Simulation summary

According to SevenNet-0 (machine-learned potential), a neutral Li vacancy (next to 3 Bi and 9 Li) in BiLi5 (R32) (24-atom supercell, Bi-rich conditions) has a formation energy of 0.06 eV.